Calculated properties

With PBE+D3(BJ), we obtain for Ga2 In1 Sb3 (space group I-4m2) a formation energy of -0.09 eV per atom.
Calculations on Ca1 S1 Te4 (space group Cmcm) with r²SCAN yield a formation energy of -0.42 eV per atom.
With PET-OMAD-S (machine-learned potential), we obtain for Ga1 In1 N2 (space group I-42d) a formation energy of -0.29 eV per atom.
With r²SCAN, we obtain for Al2 Ru3 Ta1 (space group P4/mmm) a formation energy of -0.75 eV per atom.
With LDA, we obtain for HfTaN2 (space group P-6m2) (remark: doubtful: it includes the strain energy of another functional's geometry) a formation energy of -2.04 eV per atom.
With r²SCAN, we obtain for nitratine (NaNO3) (space group R-3c) (remark: doubtful: it includes the strain energy of another functional's geometry) a formation energy of -1.02 eV per atom. When it is measured, the formation enthalpy is -0.9699 eV/atom (298 K).
Calculations on TaWNb2 (space group F-43m) with SevenNet-l3i5 (machine-learned potential) yield a formation energy of -0.08 eV per atom.
Calculations on 6H-silicon carbide (started as P63mc (form 1)) with PBEsol yield a formation energy of -0.27 eV per atom. In the lab, it shows a formation enthalpy of -65.2 kJ/mol (6H, 298 K).